{"formula": "germanium", "case": "platinum at a substitutional site (PtGe), at the measured lattice, charge +1, spin 1/2, about C3v symmetry, nucleus: Ge with 1 Pt at 2.41 Å and 3 Ge at 2.46 Å, 2.41 Å from the atom with the most spin", "xc": "DD-PBE0 on HSE06 geometries", "remark": "sensitive to the k-mesh; rough, as it's sensitive to the k-mesh; the isotropic part lacks core polarization", "⁷³Ge Fermi contact hyperfine interaction [MHz]": -58.9, "⁷³Ge axial hyperfine parameter b (defined by A∥ = a + 2b) [MHz]": -8.45}
{"formula": "rutile GeO2", "sg": "P42/mnm", "case": "Ga on Ge's site next to a vacancy of O, charge 0, spin 1/2, about Cs symmetry, nucleus: Ge with 5 O at 1.79 to 1.85 Å, 3.63 Å from the atom with the most spin", "xc": "HSE06 hybrid DFT", "remark": "this charge is never the stable one; the isotropic part lacks core polarization", "⁷³Ge Fermi contact hyperfine interaction [MHz]": -18.8, "⁷³Ge axial hyperfine parameter b (defined by A∥ = a + 2b) [MHz]": -1.20}